First-principles data

compound & space group & case & functional & remark & result & experimental value \\
\hline
Ba2H6CoO6 & No. 14 & neutral H vacancy (V_{H}) (site 3 of 3), supercell of 30 atoms & DFT-HSE06 & doubtful & theoretical widest band gap in the vicinity of the Fermi level 3.175 eV & - \\
SiO2 & No. 1 & - & HSE06@PBE & - & theoretical widest band gap in the vicinity of the Fermi level 7.465 eV; theoretical HOMO-LUMO gap 7.465 eV & SiO2 (α-quartz, P3121): band gap 8.9 eV \\
ordered Ga0.75Al0.25P & No. 115 & C-for-P substitution (C_{P}) (next to 4 Ga), 1 in every 16 substituted & DFT (LDA) & - & theoretical widest band gap in the vicinity of the Fermi level 1.334 eV; theoretical HOMO-LUMO gap 0.000 eV & - \\
ScSi2NbO8 & No. 119 & - & DFT-HSE06 & - & theoretical widest band gap in the vicinity of the Fermi level 4.504 eV; theoretical HOMO-LUMO gap 4.504 eV & - \\
ordered Ge0.5Si2.5N4 & No. 82 & - & DFT-PBE & - & theoretical widest band gap in the vicinity of the Fermi level 3.554 eV; theoretical HOMO-LUMO gap 3.554 eV & - \\
ordered Mg0.5Hg0.5I2 & No. 11 & neutral Mg vacancy (V_{Mg}), supercell of 24 atoms & HSE06@PBE & - & theoretical widest band gap in the vicinity of the Fermi level 2.342 eV; theoretical HOMO-LUMO gap 2.342 eV & - \\
K2Sb2ZrS6 & No. 147 & neutral antisite S on the Sb sublattice (S_{Sb}), supercell of 33 atoms & DFT-PBEsol & - & theoretical widest band gap in the vicinity of the Fermi level 0.682 eV; theoretical HOMO-LUMO gap 0.281 eV & - \\
P & - & substitutional Sb atom (Sb_{P}) in a sheet, 1 in every 32 substituted & HSE06@PBE & - & theoretical widest band gap in the vicinity of the Fermi level 2.539 eV; theoretical HOMO-LUMO gap 2.539 eV & - \\